Computed values

At the hybrid DFT (HSE06) level, the (101) surface plane of RbSrCl2Br [P4/mbm, tetragonal] (t_film = 9.4 Å) shows a γ_surf of 0.23 J/m^2.
According to rev-vdW-DF2, tungsten replacing vanadium (W_V) in K3VO8 [I-42m, tetragonal] (1 in every 4 substituted) has a total spin magnetic moment of the cell of 1 μ_B and a max. atomic spin moment ms of 0.408 μ_B.